Simulation summary

We ran derived from a search for surface states (r²SCAN) on GeO(SO4) (#15) and found that its surface band gap as a percentage of the bulk gap at the semi-local level is 88 %.

We ran derived from a search for surface states (r²SCAN+rVV10) on Si2O3Cl2 (R-3) and found that its surface band gap as a percentage of the bulk gap at the semi-local level is 100 %.